Calculated properties

Compound & Symmetry & Case & expt. & Method & Calculated E_g (direct) [eV] \\
\hline
PbHgTe2 & R3m & - & - & revPBE+D3(BJ) & 0.727 \\
SnO2 & Fddd & - & SnO2 (tetragonal, P42/mnm): band gap 3.6 eV & r2SCAN+D3(BJ) & 2.639 \\
Rb2Al2SO3 & R-3m, no. 166 & - & - & r2SCAN meta-GGA & 3.665 \\
NaLiNb2O6 & R3, no. 146 & +3.6% biaxial strain in the (0001) plane & - & rev-vdW-DF2 & 3.045 \\
scandium aluminate (ScAlO3) & R3c, no. 161 & - & - & mBJ & 6.034 \\
ordered Sc0.5Al0.5N & P3m1, no. 156 & on the lattice of InAlN2 & - & DFT (PBEsol) & 2.787 \\
InGa2AlO6 & Cm, no. 8 & -0.8% biaxial strain in the (001) plane & - & DFT (PBE) & 2.583 \\
HgZn5S3Se3 & P3m1 & - & - & DFT (PBE) & 0.766 \\